{"compound": "NbZrO4", "space_group": "C2/m", "method": "r2SCAN meta-GGA", "K0 [GPa]": 182}
{"compound": "ZnCo2Sb", "space_group": "P-3m1", "method": "r2SCAN meta-GGA", "K0 [GPa]": 44}
{"compound": "cubic HfO2", "measured": "HfO2 (PbCl2 type, Pnma): bulk modulus = 340 GPa", "method": "r2SCAN meta-GGA", "K0 [GPa]": 271}
{"compound": "AcNbO4", "space_group": "P2/c", "method": "r2SCAN+rVV10", "K0 [GPa]": 138}
{"compound": "Ni4LiO8", "space_group": "C2/m", "method": "r2SCAN+U", "K0 [GPa]": 74}
{"compound": "Sn3GaMnAg7Te4Se8", "space_group": "P1", "method": "r2SCAN+rVV10", "K0 [GPa]": 40}
{"compound": "TaHf2C3", "space_group": "Immm", "method": "r2SCAN meta-GGA", "K0 [GPa]": 278}
{"compound": "Ti8RhGa7O28", "space_group": "P1", "method": "r2SCAN meta-GGA", "K0 [GPa]": 120}
{"compound": "Zn4CuLaSr3Na2Si5", "space_group": "R3m", "method": "r2SCAN+rVV10", "K0 [GPa]": 45}
{"compound": "Al7CuZr4", "space_group": "R-3m", "method": "r2SCAN meta-GGA", "K0 [GPa]": 124}
{"compound": "Mo2Te3S", "space_group": "P6_3/mmc", "method": "r2SCAN+rVV10", "K0 [GPa]": 40}
{"compound": "KBa2PCl2", "space_group": "P63mc", "method": "r2SCAN+rVV10", "K0 [GPa]": 26}
{"compound": "SrGaSbO", "space_group": "R3m", "method": "r2SCAN+rVV10", "K0 [GPa]": 56}
{"compound": "AlMo8Hf", "space_group": "C2/m", "method": "r2SCAN meta-GGA", "K0 [GPa]": 228}
{"compound": "SnLa3LiTe3", "space_group": "P2_1/m", "method": "r2SCAN meta-GGA", "K0 [GPa]": 37}
{"compound": "VO5As", "space_group": "P4/n", "method": "r2SCAN+rVV10", "K0 [GPa]": 53}